DFT results

Calculations on the reaction Sb (adatom) + P (top layer) → Sb (top layer) + P (adatom) (incorporation of an adatom) on pristine (110) facet of InP (1.47 nm² cell) with HSE06-D3(BJ)//r2SCAN+rVV10 (remark: its k-points omit Γ, so the gap may be too wide) yield a theoretical gap of the thin slab with its surface states (with Sb as an adatom) of 1.28 eV, a highest occupied level of the slab (with Sb as an adatom, relative to vacuum) of -5.49 eV and a lowest unoccupied level of the slab (with Sb as an adatom, relative to vacuum) of -4.22 eV.
With PBE0-D3(BJ)/SMD//B3LYP-D4, we obtain for the aqueous cleavage of the Si-O bond of SiF3-OSi(OSiH3)3 (a cluster model of SiO2) by F⁻ (3 further explicit waters, etchant at 1 mol/L, associative path) (remark: this method missed its lab check) a ΔG(separated reactants → reactant complex) at 25 °C of 39.5 kJ/mol, a Gibbs energy change from the separated reactants to the first intermediate (adduct) at 25 °C of -29.8 kJ/mol, a free energy of the second transition state (formation of the Si–O bond) relative to the isolated reactants at 25 °C of -10.7 kJ/mol, a Gibbs free energy of the second intermediate (adduct) relative to the separated reactants at 25 °C of -27.0 kJ/mol, a G(TS3, 3 H transfers) − ΣG(isolated reactants) at 25 °C of 5.2 kJ/mol and a G_rel of the 3rd intermediate (adduct, T = 25 °C, zero at isolated reactants) of 0.0 kJ/mol.